Compound  Theory  Remark  Result
isolated Cu adatom on a pseudomorphic Au monolayer on Ru(0001)  transition-state theory on PBEsol with r2SCAN+rVV10's prefactor  not checked against measurements; the added element's arrangement is assumed  hopping rate per path in the easiest direction at 25 °C 3.7e+10 s⁻¹; hopping rate per path in the easiest direction at 100 °C 8.3e+10 s⁻¹
Ru monomer on Cu(100)  transition-state theory on r2SCAN+rVV10  this method missed its lab check on barriers  hopping rate per path in the easiest direction at 25 °C 1.8 s⁻¹; hopping rate per path in the easiest direction at 100 °C 540 s⁻¹; hopping rate per path in the easiest direction at 250 °C 360000 s⁻¹; hopping rate per path in the easiest direction at 400 °C 1.3e+07 s⁻¹